## CaMnGa4 (space group No. 51)
r2SCAN meta-GGA results
quadrupole coupling size (Mn): 14.1 MHz
highest NQR line (Mn): 3.85 MHz

## Ba2ZnSe2F2 (space group No. 115)
r2SCAN meta-GGA results
nearest neighbours (Zn–Se): 2.53 Å
nearest neighbours (Ba–F): 2.63 Å

## Mg2ScPaN4 (space group No. 10)
r2SCAN meta-GGA results
theoretical band gap: 1.64 eV

## NbIrP (space group Pnma)
r2SCAN meta-GGA results
nearest neighbours (Ir–P): 2.33 Å
nearest neighbours (Nb–P): 2.49 Å

## Nb3Mn2Ga3 (space group No. 71)
r2SCAN meta-GGA results
electrons per atom (filled shells, Nb 4d): 4.4
band centre from the Fermi level (filled shells, Nb 4d): -2.37 eV
electrons per atom (filled shells, Mn 3d): 5.6
band centre from the Fermi level (filled shells, Mn 3d): -2.66 eV
electrons per atom (filled shells, Ga 4s): 1.1
band centre from the Fermi level (filled shells, Ga 4s): -7.33 eV

## Cs2KBi2Br9 (space group No. 164)
r²SCAN+rVV10 results
distance to the next valence band: 0.49 eV

## La2CrO6 (space group C2/c)
r2SCAN meta-GGA results
electrons per atom (filled shells, O 2p): 4.7
band centre from the valence band top (filled shells, O 2p): -2.13 eV

## ScRu3Ga2 (space group No. 65)
r2SCAN meta-GGA results
elastic constant (C44): 118 GPa
elastic constant (C55): 80.8 GPa
elastic constant (C66): 75.0 GPa

## Ca2AgZn2 (space group No. 15)
r2SCAN meta-GGA results
width of hyperbolic range: 0.00 eV
mean interband ε2 from 800 to 2500 nm: 40

## Hg2PuF8 (space group No. 5)
r2SCAN meta-GGA results
magnetisation: 0.28 T

## Sr2PtAuAl4 (space group Amm2)
r2SCAN meta-GGA results
theoretical band gap: 0.00 eV

## Mn2P5O16 (space group No. 13)
r²SCAN+U results
mean electron effective mass: 9.50 electron masses